LDA predicts that LaSi<sub>2</sub>NbO<sub>8</sub> (#119) (remark: doubtful) has a directional harmonic mean hole mass ⟨1/m<sub>h</sub>*⟩⁻¹ of 1.172 m_e.
PBEsol gives YBaBS<sub>4</sub> (#12) (remark: doubtful) a directional harmonic mean hole mass ⟨1/m<sub>h</sub>*⟩⁻¹ of 0.850 m_e.